Simulation summary

Calculations on tetragonal intermetallic Mn3Co4Ga [P4/mmm, no. 123] with DFT-PBEsol yield a magnetic moment per atom of 1.50 μB/atom. With DFT-PBEsol, we obtain for tetragonal strontium rhodium nickel phosphide Sr2Rh4NiP3 [P-4m2, no. 115] (+2% (100) biaxial strain) a magnetic moment per atom of 0.05 μB/atom. Calculations on tetragonal yttrium iron boride YFeB [P4/nmm, no. 129] (+3% (001) biaxial strain) with DFT-PBEsol (remark: doubtful) yield a magnetic moment per atom of 0.00 μB/atom. Calculations on trigonal BaDyO6I [P312, no. 149] with r2SCAN+SOC yield a magnetic moment per atom of 0.55 μB/atom. With DFT (r2SCAN), we obtain for tetragonal chromium platinum phosphide CrPt5P [P4/mmm, no. 123] (in the ferromagnetic phase) a magnetic moment per atom of 0.49 μB/atom. With rMS-RPBEl, we obtain for L21 ZrCo2Ga (+2% (001) biaxial strain) a magnetic moment per atom of 0.25 μB/atom. With DFT (LDA), we obtain for monoclinic intermetallic Ni7Li3 [C2/m, no. 12] a magnetic moment per atom of 0.21 μB/atom. Calculations on tetragonal intermetallic Cr2NiPt5 [I4/mmm, no. 139] with DFT (r2SCAN) yield a magnetic moment per atom of 0.91 μB/atom. Calculations on trigonal intermetallic Ta3Co7NiAl [P3m1, no. 156] with hybrid DFT (HSE06) yield a magnetic moment per atom of 1.23 μB/atom. With DFT-PBEsol, we obtain for monoclinic titanium vanadium oxide Ti3VO8 [Pm, no. 6] a magnetic moment per atom of 0.08 μB/atom. With HLE16, we obtain for monoclinic silver vanadium iodide AgVI4 [C2, no. 5] a magnetic moment per atom of 0.00 μB/atom. Calculations on MnGeSe4 [P2/m] (spins alternating (100) planes) with r2SCAN+rVV10 yield a magnetic moment per atom of 0.00 μB/atom. With HSE03, we obtain for tetragonal ordered MnIn0.5Al0.5 [P4/mmm, no. 123] (remark: doubtful: the cells may differ in a second way, such as a distortion that only some of them made, so their differences needn't come from the stated change) a magnetic moment per atom of 1.74 μB/atom. Calculations on tetragonal intermetallic MoPd4Ni3 [I4/mmm, no. 139] (at p = 6 GPa) with DFT (r2SCAN) yield a magnetic moment per atom of 0.20 μB/atom. Calculations on tetragonal GdSH [P4/nmm, no. 129] (at p = 2 GPa) with DFT (r2SCAN) yield a magnetic moment per atom of 2.33 μB/atom. With PBEsol+SOC, we obtain for TiCrIrZn [F-43m] a magnetic moment per atom of 0.73 μB/atom.